DFT results

hydroxylated m-HfO$_2$($\bar{1}$11) slab with 2.3 singly coordinated and 2.3 bridge-bonded OH groups per nm² of surface, F atom (in F4HMoO; bonded to Mo; one of 2 alike) of the adsorbed product of the step O-MoF5* + H2O → O-MoF4(OH)* + HF (earlier: MoF6 binds at O-H and loses F as HF), adsorption density 0.76 nm⁻² | PBEsol ΔSCF on r2SCAN+rVV10 geometries (remark: not checked against measurements; the product may have lower forms) | core-level F 1s binding-energy shift (relative to F bonded to Mo in gaseous MoF6): -2.70 eV
hydroxylated (0001) surface of α-Al$_2$O$_3$ with a bridging OH density of 15.3 nm⁻², F atom (bonded to Ti; accepting 2 H bonds from O; one of 2 alike) of intact adsorbed TiF4, adsorption density 0.73 nm⁻² | PBEsol ΔSCF on r2SCAN+rVV10 geometries (remark: not checked against measurements) | core-level F 1s binding-energy shift (relative to F bonded to Ti in gaseous TiF4): -3.72 eV
low quartz (SiO$_2$), S–F defect pair ($\mathrm{S_{O}}$–$\mathrm{F_{i}}$), charge -1, atom: F with 1 Si at 1.68 Å, part of the defect | HSE06 ΔSCF on r2SCAN geometries (remark: such values missed their lab check, which had only other elements) | core-level F 1s binding-energy shift (relative to F on O's site at charge +1): -6.69 eV